SG4 gives the (101) surface of NbRu5Al4 [P4/mmm] (8.9 Å film) a calculated bandgap of 0.00 eV.
PBEsol predicts that Nb5Au [P-1] has an atomic volume of 17.5 Å^3/atom.